Calculated properties

Q: What does ωB97M-V//ωB97X-D3(BJ) give for the gas-phase dissociation WO2Me2⁺ → W(O)Me2 + O⁺ (remark: not checked against measurements; a ground state's spin is unsure)?
A: The dissociation energy at 0 K is 10.74 eV.

Task: estimate the ωB97M-V//ωB97X-D3(BJ) result for the gas-phase dissociation AlMe(NHtBu)⁺ → Al(NHtBu) + CH3⁺ (remark: not checked against measurements).
Answer: dissociation energy at 0 K 5.60 eV

Task: estimate the ωB97M-V//ωB97X-D3(BJ) result for the gas-phase dissociation ZrCl4(NHMe2)⁻ → ZrCl3(NHMe2) + Cl⁻ (remark: not checked against measurements).
Answer: dissociation energy at 0 K 2.45 eV

Q: What does ωB97M-V//ωB97X-D3(BJ) give for the gas-phase dissociation YOF⁺ → YO + F⁺ (remark: not checked against measurements)?
A: The dissociation energy at 0 K is 14.98 eV.

Task: estimate the ωB97M-V//ωB97X-D3(BJ) result for the gas-phase dissociation MgEt(OH)⁺ → Mg(OH) + C2H5⁺ (remark: not checked against measurements).
Answer: dissociation energy at 0 K 2.21 eV

Q: What does ωB97M-V//ωB97X-D3(BJ) give for the dissociation of gas-phase SnCl₂I₂⁺ into SnCl₂I⁺ and I (remark: not checked against measurements)?
A: The dissociation energy at 0 K is 0.91 eV.

Q: What does ωB97M-V//ωB97X-D3(BJ) give for the gas-phase dissociation TiF4(NH3)⁺ (in loosely held pieces) → TiF4⁺ + NH3 (remark: not checked against measurements)?
A: The dissociation energy at 0 K is 4.78 eV.

Task: estimate the ωB97M-V//ωB97X-D3(BJ) result for the gas-phase dissociation HfF(NH2)⁻ → HfF⁻ + NH2 (remark: not checked against measurements).
Answer: dissociation energy at 0 K 4.74 eV

Task: estimate the ωB97M-V//ωB97X-D3(BJ) result for the gas-phase dissociation SnH2(NMe2)2⁺ → SnH2(NMe2) + NMe2⁺ (remark: not checked against measurements; a ground state's spin is unsure; the ion is taken intact, though it has a lower isomer).
Answer: dissociation energy at 0 K 4.07 eV

Task: estimate the ωB97M-V//ωB97X-D3(BJ) result for the gas-phase dissociation P2H4⁻ → PH2⁻ + PH2 (parent molecule: diphosphane) (remark: not checked against measurements; the ion is at best metastable).
Answer: dissociation energy at 0 K 0.88 eV

Q: What does ωB97M-V//ωB97X-D3(BJ) give for the gas-phase dissociation GeFI⁺ → GeF + I⁺ (remark: not checked against measurements)?
A: The dissociation energy at 0 K is 3.82 eV.

Task: estimate the ωB97M-V//ωB97X-D3(BJ) result for the gas-phase dissociation WOF4(AsH3)⁺ → WF4(AsH3)⁺ + O (remark: not checked against measurements).
Answer: dissociation energy at 0 K 5.00 eV

Task: estimate the ωB97M-V//ωB97X-D3(BJ) result for the gas-phase dissociation NMe2⁺ → NMe⁺ (rearranged) + CH3 (parent molecule: dimethylaminyl radical) (remark: not checked against measurements; a ground state's spin is unsure; the ion is taken intact, though it has a lower isomer).
Answer: dissociation energy at 0 K 1.82 eV

Q: What does ωB97M-V//ωB97X-D3(BJ) give for the H⁻ + Si₂H₅ dissociation channel of isolated Si₂H₆⁻ (remark: not checked against measurements; the ion is at best metastable)?
A: The dissociation energy at 0 K is 2.48 eV.

Task: estimate the ωB97M-V//ωB97X-D3(BJ) result for the gas-phase dissociation SnCl2(NHMe2)⁻ → SnCl(NHMe2) + Cl⁻ (remark: not checked against measurements).
Answer: dissociation energy at 0 K 1.35 eV

Q: What does ωB97M-V//ωB97X-D3(BJ) give for loss of CO⁺ from gaseous MnBr(CO)₅⁺ to leave neutral MnBr(CO)₄ (remark: not checked against measurements; the double hybrid and the other functionals disagree; a ground state's spin is unsure)?
A: The dissociation energy at 0 K is 7.10 eV.